Computed values

r2SCAN+rVV10 predicts that Sb(NMe2)3 adsorbed on α-cristobalite SiO2(101) with 4.9 single silanols per nm² (intact molecule, surface coverage 0.61 nm^-2) (remark: this method missed its lab check; at best metastable, as a reacted form is lower in r2SCAN+rVV10) has an adsorption energy, defined as E(adsorbate/surface) − E(surface) − E(free adsorbate) of -1.10 eV.